Calculated properties

DFT-HSE06 predicts that a Pd substitutional on Si (Pd_Si) in 4H-silicon carbide in P63mc (in its lowest form at each charge) (remark: not checked against measurements) has a minimum principal component of the elastic dipole tensor for q = 0 (positive = expansive) of 3.7 eV, a middle principal value of the elastic dipole tensor Pij at q = 0 (positive = expands the crystal) of 11.4 eV and a largest principal value of the elastic dipole tensor in charge state 0 (positive for lattice expansion) of 12.0 eV.

r2SCAN+rVV10//rev-vdW-DF2 predicts that the SiI3CH3* fragmentation step giving CH3* + SiI3* on an Cu(111) slab (remark: not checked against measurements) has an energy change of the surface reaction, each species adsorbed on its own of -0.27 eV.

DFT (LDA) predicts that 4L-WS2 (AbA/BcB/CaC/BcB) (sites lettered from the bottom, anions in capitals) (remark: not checked against measurements) has an in-plane lattice constant held at the single-layer value of 3.131 Å, an out-of-plane potential difference (top minus bottom, in vacuum) of -78.9 mV and a vertical electric polarisation P_2D (upwards taken as positive) of -0.699 pC/m.

ωB97M-V//PBE0-D3(BJ) gives the gas-phase reaction IrCl3 + SiH4 → IrHCl2 + SiH3Cl (remark: not checked against measurements) a reaction enthalpy ΔHr at T = 298 K of -105.6 kJ/mol, a Gibbs energy change on reaction at 298 K and 1 bar of -109 kJ/mol, a Gibbs energy change on reaction at 500 K and 1 bar of -112 kJ/mol and a Gibbs energy change on reaction at 700 K and 1 bar of -116 kJ/mol.

rev-vdW-DF2 predicts that cubic intermetallic Co2Zn11 in I-43m (remark: only collinear orders in a small cell were searched) has a M_tot per f.u. of 0.57 Bohr magnetons and a maximum atomic magnetic moment μ_max of 0.26 Bohr magnetons.

DFT-r2SCAN predicts that interstitial Li in wurtzite GaN in P63mc (charge +1) (remark: such values missed their lab check, which had only other elements) has an initial-state Ga 2p core-level binding-energy shift relative to the perfect crystal, averaged over 3 atoms 2.3 Å from the defect center of 0.69 eV and an initial-state Ga 2p core-level binding-energy shift relative to the perfect crystal, averaged over 3 atoms 2.4 Å from the defect center of 0.61 eV.

PBE0-D3(BJ) on r2SCAN+rVV10 geometries predicts that the reaction Si-CH3 + H2 → Si-H + CH4 of one molecule with one Si-CH3 bond in amorphous Si36N22C28H54 (SiCN:H, [H] = 39 at.%) (at one 1.86 Å bond picked for a low transition state, with the attacked Si bonded to 3 N and 1 C, and the leaving C to 3 H and 1 Si at angles of 109°, 112° and 113° to the bond) (remark: the glass is a bond-switching model) has a calculated electronic gap of the cell at k = 0 before the gas molecule enters of 5.49 eV, a calculated zone-center band gap of the supercell with the intact molecule next to the reaction site of 5.57 eV, a calculated gamma-point energy gap of the simulation cell at the TS geometry of 5.46 eV and a calculated band gap Eg of the simulation cell (Γ point, product) of 5.52 eV.

r2SCAN+rVV10 gives HfCl4 adsorbed on a full inhibitor layer of butyl(dimethylamino)dimethylsilane (bound by SiMe2(nBu)(NMe2) → SiC8H20N* + ½ H2; 2.0 per nm²), less one molecule per cell, on bare W(110) surface (1.48 nm² cell) (remark: not checked against measurements; it binds more strongly between the inhibitors) an adsorption energy for molecular (undissociated) adsorption, negative if favorable of -0.59 eV.

optB88-vdW//rev-vdW-DF2 gives COOH(ads) → CO2(ads) + H(ads) on Ru(0001) at an O precoverage of 11.8 nm⁻² (1.02 nm² cell) (remark: not checked against measurements) an energy change of the surface reaction, each species adsorbed on its own of -0.24 eV.

LC-ωPBE-D3(BJ)/SMD//B3LYP-D4 predicts that hydrolytic Si–N scission mediated by aqueous HF in a SiF3-NHSiH3 cluster representing silicon nitride (3 further explicit waters, etchant at 1 mol/L, associative path) (remark: this method missed its lab check; no saddle was found, so a constrained structure stands in for it) has a ΔG‡ for Si-N bond cleavage via TS3 measured from the separated reactants at 25 °C of 6.4 kJ/mol.

LAK on r2SCAN geometries gives an O atom (bonded to 2 In, 1 Ga and 1 Zn; 3.25 Å from the defect) at interstitial H (charge -1; as a hydroxyl; nearest metals Ga at 2.5 Å, Ga at 2.6 Å, Ga at 2.6 Å, In at 2.7 Å and Ga at 3.4 Å) in amorphous InGaZnO_x (In/Ga/Zn molar ratio 1/2/1) (remark: such values missed their lab check; a learned potential made the glass; metals trap two of the electrons, and in HSE06 such forms are almost never as stable as charge +1; includes a lasting rearrangement of the glass) an electric quadrupole coupling constant C_Q of the O-17 nucleus of -1.92 MHz.

ωB97M-V without VV10//ωB97X-D3(BJ) predicts that gaseous AlMeCl2 (name: dichloro(methyl)aluminium) has a permanent dipole moment of 2.01 D.